Computed values

Within r²SCAN, crystalline Ti3VN4 on amorphous ZrO2 (remark: a learned potential made the glass) is found to have a work function of the parted electrode of 2.780 eV and a unrelaxed work of separation of 1.781 J/m².

a crystalline CuW/HfSiO4 stack was studied in r²SCAN (remark: a learned potential made the glass), where its work function of the parted electrode equals 4.160 eV and its unrelaxed work of separation equals 1.889 J/m².

crystalline Zr3Sc on amorphous Al2O3 with 4.5 O/nm² between them was studied in r²SCAN (remark: a learned potential made the glass), where its work function of the parted electrode equals 3.362 eV and its unrelaxed work of separation equals 3.097 J/m².

a crystalline CuTc/ZrO2 stack, interfacial oxygen 2 nm⁻² was studied in r²SCAN (remark: a learned potential made the glass), where its work function of the parted electrode equals 5.223 eV and its unrelaxed work of separation equals 2.276 J/m².